First-principles data

formula	symmetry	case	theory	remark	smallest-magnitude principal value of the ³¹P hyperfine tensor [MHz]	³¹P principal hyperfine coupling constant (intermediate in magnitude) [MHz]	³¹P principal hyperfine coupling constant (largest in magnitude) [MHz]
zinc-blende indium monophosphide	F-43m	O at the P position adjacent to O at the P position (O_P–O_P), charge +1, spin 1/2, about Cs symmetry, nucleus: P with 4 In at 2.56 to 2.63 Å, 4.46 Å from the atom with the most spin, mean of 2 alike	DFT-HSE06	this charge is never the stable one; the isotropic part lacks core polarization	30.3	30.5	46.3
zinc-blende gallium monophosphide	F-43m	antisite P on the Ga sublattice (P_Ga), charge -1, spin 1/2, about C3v symmetry, nucleus: P with 3 P at 2.29 to 2.30 Å, part of the defect and with the most spin	DFT-HSE06	the isotropic part lacks core polarization	1895	1895	2196